With GGA-PBEsol, we obtain for a CuInP2S6-type monolayer of CuGaP2S6 at the transition state of uniform polarization reversal (dipole up, D/ε0 applied along the layer normal, positive up, atoms held in place) (remark: not checked against measurements) an energy relative to its polar form at -2 V/nm of 173.84 meV per 10-atom cell, an energy relative to its polar form at -1 V/nm of 181.03 meV per 10-atom cell, an energy relative to its polar form at -0.4 V/nm of 185.42 meV per 10-atom cell, an energy relative to its polar form at 0 V/nm of 188.37 meV per 10-atom cell, an energy relative to its polar form at 0.4 V/nm of 191.35 meV per 10-atom cell and an energy relative to its polar form at 1 V/nm of 195.87 meV per 10-atom cell.